- gallium(III) arsenide, C_{As}–v_{Ga} center, spin-polarized, total moment 0 μB at charge state 0 and 1 μB at charge state -1, not the lowest-energy structure but a metastable one at charge state -1: r²SCAN + one-dimensional multiphonon theory with HSE06 coupling (remark: the same atoms are lower as another defect; the pair isn't bound at some charges; one vibration describes it poorly; such values missed their lab check badly, and real capture can be far faster) direct non-radiative multiphonon capture cross-section for electrons at room temperature, defect initially in charge state 0 3e-16 cm²
- beta-gallia, Ca_{Ga}–v_{Ga} center, at Ga sites with 4 O neighbors (average 1.84 Å) and 4 O neighbors (average 1.84 Å), spin moment 4 μB in the +2 charge state and 3 μB in the +1 charge state, with the +1 charge state in a metastable structure: hybrid DFT (HSE06) (remark: it has rearranged away from the named sites; one charge is never the lowest (negative U); the same atoms are lower as another defect; the spin is unsure; the host also self-traps holes; such energies were too low in their lab check) vertical optical ionization energy, hole to the valence band, initial charge state +2 2.02 eV
- V_As–N complex near the interface of Al₂O₃ with As-terminated GaAs(001), depth 0.7 Å in the GaAs, upper As-terminated (001) face against Al₂O₃, interface 1: DFT (r2SCAN) (remark: one site in one model; one charge is only metastable; the same calculation in HSE06 missed its lab check) thermodynamic charge transition level ε(+1/0) referenced to the GaAs valence band maximum -0.26 eV
- carbon (Fd3̄m, No. 227), Mnᵢ, in the q = +1 charge state: PBEsol (partly with r²SCAN force constants) + T-matrix (remark: not checked against measurements; from a small supercell, whose images affect the defect strongly; rough, as a distortion around the defect is nearly unstable) first (lowest) phonon-scattering resonance frequency, from phase shifts, whether sharp or broad 5.0 THz
- HfSiO4 (I41/amd), In migration by the interstitial mechanism, path: the lowest for long-range travel along one line, charge +1: DFT (r2SCAN) (remark: not checked against measurements) activation energy for migration 0.18 eV
- silicon-rich amorphous SiN:H network in which H makes up 13% of the atoms (Si₅₂N₅₆H₁₆ cell), reaction Si-N + HBr → Si-Br + H-N of one molecule with one Si-N bond, at one 1.73 Å bond picked as typical, with the attacked Si bonded to 1 H and 3 N, and the leaving N to 1 H and 2 Si at angles of 107° and 149° to the bond: PBE0-D3(BJ) on r²SCAN+rVV10 geometries (remark: the glass is a bond-switching model; the molecule falls apart with no barrier; the attacked bond doesn't fully break) calculated supercell band gap at Γ in the product state 3.96 eV
- amorphous InZnO_x (In/Zn = 1/2), H atom (neighbours Zn at 1.68 Å (which has 3 O), In at 1.96 Å (4 O); nearest O at 2.87 and 2.93 Å) at an O vacancy holding one H (charge +1; as H on metal; the missing O was bonded to 2 In and 2 Zn; nearest metals Zn at 1.9 Å, In at 2.3 Å, Zn at 2.6 Å, In at 2.7 Å and Zn at 3.1 Å): DFT (r2SCAN) (remark: such values missed their lab check, which had only other elements; a learned potential made the glass) ²H quadrupolar coupling constant (C_Q) 0.040 MHz, electric-field-gradient (EFG) asymmetry η 0.79
- amorphous In-Ga-Zn oxide (In:Ga:Zn = 1:2:1), O atom (bonded to 3 Ga; 2.76 Å from the defect) at interstitial H (charge -1; as a hydroxyl; nearest metals Ga at 2.4 Å, Ga at 2.4 Å, In at 2.8 Å, Ga at 2.9 Å and Ga at 3.0 Å): DFT (r2SCAN) (remark: not checked against measurements; a learned potential made the glass; it may ionize in a larger cell; metals trap two of the electrons, and in HSE06 such forms are almost never as stable as charge +1; includes a lasting rearrangement of the glass; without the cell's charged background, about 0.2 eV higher per unit of positive charge; with the core hole its sign may differ) initial-state contribution to the O 1s binding energy shift from the average over O atoms in the defect-free film 0.09 eV, initial-state O 1s core-level binding energy shift relative to the same atom in the defect-free structure 0.14 eV
- amorphous SiOₓ with x = 1.5 (modelled as Si44O66), reaction Si-O + H2 → Si-H + H-O of one molecule with one Si-O bond, at one 1.65 Å bond picked for a low product, with the attacked Si bonded to 2 O and 2 Si, and the leaving O to 2 Si at an angle of 153° to the bond, in the product: r²SCAN+rVV10 (remark: the glass is a bond-switching model) net atomic charge on the attacked Si (Bader) 1.65 e, partial charge (Bader) on the leaving O -1.46 e, AIM charge on the attacking hydrogen atom from the reactant molecule -0.63 e, Bader effective charge of the H atom that undergoes transfer 0.65 e
- atomic H adsorbed on Al/Ni-terminated NiAl(110) precovered with 12.8 H per nm², 0.94 nm² cell: optB88-vdW//rev-vdW-DF2 (remark: the same calculation in rev-vdW-DF2 missed its lab check on clean surfaces) formation energy referenced to gas-phase H₂ -0.01 eV, shift in adsorption energy vs. the clean surface (positive if weaker) 0.24 eV
- aluminum nitride, Pt_{Al}, 1 × 10^20 defects per cm^3, each with charge +1 and 2 unpaired electrons, no scattering by free carriers, mean over crystal directions: PBEsol (partly with r²SCAN force constants) + T-matrix and Boltzmann transport (remark: the same calculation in r2SCAN missed its lab check on dopants that give free carriers; the defect's scattering is probably a little low; leaves out scattering by the defect's spin or reorientation) lattice thermal conductivity at room temperature with defect scattering from force-constant changes only 144 W/(m K)
- interstitial H near the interface of amorphous SiO2 on monolayer MoS2, 5.1 Å into the amorphous SiO2 from interface 2, bonded to 1 O at charge +1, bonded to 1 Si at charge -1: HISS (remark: one site in one model; shallow levels aren't counted; its depth differs with its charge) ground-state charge for an electron chemical potential at the VBM of monolayer MoS₂ 1 e, most stable charge state for EF at the CBM of single-layer MoS₂ -1 e
- monoclinic hafnium dioxide, C_{O}–Zr_{Hf} center, charge -1, spin 1/2, on the O site with 4 Hf at a mean 2.20 Å, about C1 symmetry, nucleus: Zr with 6 O at 2.06 to 2.30 Å and 1 C at 2.18 Å, part of the defect, 2.18 Å from the atom with the most spin: hybrid DFT (HSE06) (remark: this charge is never the stable one; the isotropic part is numerically unsure by about 3 MHz; the isotropic part lacks core polarization) isotropic ⁹¹Zr HFCC -44.3 MHz
- amorphous Al2O3 with 7.2 F per nm², ligand transfer F* + Ga(NMe2)3 → NMe2* + GaF(NMe2)2, which hands NMe2 to a top Al atom (originally bonded to 2 O and 2 F), 1.11 nm² cell: r²SCAN+rVV10 (remark: one patch of a glass that a learned potential made; the surface is metastable, as it has a lower form) ZPE correction to the activation energy from the adsorbed state 0.02 eV, ZPE correction to the transition-state energy (vs. separated reactants) 0.03 eV, ZPE correction to the adsorption energy before reaction 0 eV, difference in zero-point vibrational energy between the separated products and the separated reactants 0.00 eV
- interstitial H near the interfaces of the Hf₀.₅Zr₀.₅O₂/SiO₂/Si(001) structure, interface 2, first SiO₂/Hf₀.₅Zr₀.₅O₂ contact, site 2.3 Å inside a-Hf₀.₅Zr₀.₅O₂, coordinated by 1 O at q = +1, by 2 Hf at q = -1: TASK (remark: one site in one model; one charge is only metastable; the glass itself may hold the carrier; includes a wider rearrangement of the stack; the H stays a proton, with its electrons on the stack's own atoms; not converged with the cell's size; the same calculation in HSE06 missed its lab check) ε(+1/0) − E_VBM, Si 1.28 eV
- cobalt disilicide (Fm3̄m, No. 225), randomly distributed substitutional F on Co sites, 17% of Co sites, equivalent to 5.8 per 100 total lattice sites: DFT (PBEsol) (remark: many defects may have changed form on relaxing; not fully relaxed) DOS at EF 0.23 states/(eV atom)
- bilayer of α-In2Se3-type Ga2Te3 (fourfold side up) on α-In2Se3-type Ga2Te3 (fourfold side down) in AbBcA CaBbC stacking, atomic planes listed from the bottom, A/B/C for anions and a/b/c for cations: r²SCAN+rVV10 (remark: not checked against measurements; a layer's own planes slip at some shifts, so it may keep its form only by symmetry) energy relative to AbBcA BcAaB stacking 19.22 meV per unit cell, interlayer distance between facing atomic planes 3.442 angstrom, ω_shear (rigid layers) 9.9 1/cm, interlayer breathing mode of rigid layers 18.8 1/cm
- bimolecular gas-phase abstraction step Cl + Ga(C₂H₅)₃ → Ga(CH₃CH)(C₂H₅)₂ + HCl: PBE0-D3(BJ)//ωB97X-D3(BJ) (remark: the same calculation in ωB97M-V missed its lab check on activation energies; the saddle lies below the separated products) enthalpy barrier at 298 K with respect to the free reactants on the doublet potential energy surface -75.4 kJ/mol
- quartz (silicon dioxide) (P3₂21, No. 154), S_{O}–v_{Si} center, charge -1, spin 1/2, about C1 symmetry, nucleus: O with 1 S at 1.63 Å and 1 Si at 1.65 Å, 1.63 Å from the atom with the most spin: hybrid DFT (HSE06) (remark: this charge is never the stable one) smallest-magnitude principal value of the ¹⁷O hyperfine tensor 8.00 MHz, intermediate-magnitude principal value of the ¹⁷O hyperfine tensor 10.1 MHz, oxygen-17 hyperfine interaction tensor eigenvalue farthest from zero -29.8 MHz, core-polarization contribution to the ¹⁷O isotropic hyperfine coupling constant 9.30 MHz
- fluorite calcium fluoride, Zn_{Ca}–v_{Ca} center, most stable configuration on the diffusion path: DFT (r2SCAN) (remark: a rival form or path lies close; not checked against measurements) lowest principal value of the force dipole tensor at defect charge q = -2, Fermi level at the top of the valence band (positive when it dilates the crystal) 3.6 eV, middle of the three eigenvalues of the elastic dipole P, charge state q = -2, Fermi level pinned at the VBM, P > 0 for expansion 5.3 eV, elastic dipole tensor, max. principal value (q = -2, EF at VBM, > 0 for expansion) 7.5 eV
- molybdenum phosphide (P6̄m2, No. 187), Ni diffusing by the vacancy mechanism, substituting for P, as a complex with a vacant P site: optB86b-vdW on r²SCAN geometries (remark: the same calculation in r2SCAN missed its lab check; an upper bound) diffusion activation energy at constant vacancy concentration 1.84 eV
- substrate-free Hf₀.₅Zr₀.₅O₂ film with a thickness of 6 cation layers, cut parallel to the (100) plane of the polar Pca21 crystal, c-axis polar, Hf and Zr planes alternating, (1×2) cell, no adsorbates, 2 Sm substituted for Hf and 1 O vacancy in each 51 Å² cell, dopants in the first cation layer at the face of lower vacuum level before doping: r²SCAN+rVV10 (remark: not checked against measurements; the doped film is only metastable) solution energy of samarium for host + bixbyite Sm₂O₃ → Sm-doped host + monoclinic HfO₂ -0.054 eV per Sm, vacuum-level shift on doping at the face where the level was initially higher minus that at the face where it was initially lower 1.35 eV
- amorphous GaZnO_x (Ga/Zn = 1/5), Ga atom (bonded to 5 O; 3.64 Å from the defect) at interstitial H (charge -1; as H on metal; nearest metals Zn at 1.8 Å, Zn at 1.8 Å, Zn at 2.6 Å, Zn at 2.8 Å and Zn at 2.8 Å): LAK on r²SCAN geometries (remark: such values missed their lab check; a learned potential made the glass; usually not the lowest form at this charge) ⁷¹Ga C_Q 10.1 MHz
- reaction Co(tmeda)(CH3)Cl* + H* → Co(tmeda)Cl* + CH4* on Al/Co-terminated CoAl(110), tmeda: tetramethylethylenediamine: RPBE//rev-vdW-DF2 (remark: the path's real top is probably higher; only an estimate, as no saddle converged; further bonds break past the saddle) reaction barrier referenced to the separately adsorbed reactants 0.99 eV
- an O vacancy near the interface of amorphous Al2O3 on ZnO(11-20), 5.3 Å into the amorphous Al2O3 from interface 2, at a site bonded to 3 Al: TASK (remark: one site in one model; a nearby site is lower; a lower state of another sort isn't counted; not converged with the cell's size; a lower structure may be missing; the same calculation in HSE06 missed its lab check) defect effective U parameter centered on charge state +1 -2.25 eV
- reaction Ti(N(CH3)2)2Cl2(g) + 4 SiH3N(CH3)2(g) → TiSi2(s) + 6 CH3NCH2(g) + 2 SiH3Cl(g) + 6 H2(g): CCSD(T) with measured sublimation enthalpies and rev-vdW-DF2's formation energy of the solid ΔH(298 K) of reaction 7.35 eV
- HfO₂ in the polar orthorhombic Pca2_1 structure with N substituted on 3.12% and H on 3.12% of the anion sites, Hf₃₂O₆₀N₂H₂ supercell, zero stress: HSE06 on r²SCAN+rVV10 geometries (remark: not checked against measurements) calculated band gap (counting any defect levels) 5.49 eV
- amorphous InGaZnO4, reaction In-O + HF → In-F + H-O of one molecule with one In-O bond, at one 2.15 Å bond picked as typical, with the attacked In bonded to 5 O, and the leaving O to 1 Ga, 1 Zn and 2 In at angles of 105°, 106° and 120° to the bond, in the product: r²SCAN+rVV10 (remark: a learned potential made the glass; other bonds change too; the molecule falls apart with no barrier; the attacked bond doesn't fully break) distance between the attacked In and the leaving O 2.32 angstrom, In(attacked)–F(molecule) distance 2.24 angstrom, interatomic distance between the reacting molecule's F and the migrating H 1.87 angstrom, distance between the leaving O and the transferred H 0.98 angstrom
- Si-Si bond cleavage in Si(SiH₃)F₂-SiH₃ (a cluster model of silicon) by F⁻ in aqueous solution, 2 additional explicit water molecules, 1 M etchant, associative mechanism: B3LYP-D4/C-PCM (remark: this method missed its lab check) free energy rise between the two structures that determine the ωB97M-V barrier (25 °C) 75.3 kJ/mol
- amorphous In-Ga-Zn oxide (In:Ga:Zn = 1:3:6), O atom (neighbours Ga at 1.84 Å (which has 4 O), Ga at 1.90 Å (4 O), Zn at 2.00 Å (4 O); 2.46 Å from the defect) at an O vacancy with one H 2.4 Å away (charge 0; as H on metal; the missing O was bonded to 1 Ga and 2 Zn; the metals nearest to the vacant site are Zn at 1.6 Å, Ga at 1.8 Å, Ga at 2.7 Å, Zn at 2.9 Å and Zn at 3.4 Å): LAK on r²SCAN geometries (remark: a learned potential made the glass; this form is never the stable one in HSE06) local s spin magnetization inside the PAW sphere 0.004 electrons, p contribution to the atom's net spin in its projector augmented-wave (PAW) sphere 0.040 electrons
- copper diffusion along the Σ=5 (001) twist boundary of face-centred cubic Rh: DFT (PBEsol) (remark: the same calculation in r2SCAN missed its lab check) activation energy for diffusion along [310] (including any defect formation energy) 1.91 eV, activation energy for diffusion along [1̄30] (including any defect formation energy) 1.91 eV
- (100)-cut slab of alpha-PbO₂-type TiO₂ (Pbcn) with 6 cationic layers and vacuum on both sides, Miller indices referred to a 4.5 × 5.5 × 4.9 Å cell, 1 H₂O adsorbed per 27 Å² surface cell on each side: r²SCAN+rVV10 (remark: not checked against measurements) average bond length d_avg between surface OH and its 2 coordinating cations 2.01 angstrom, average net charge from Bader analysis of surface OH attached to 2 metal centers -0.59 e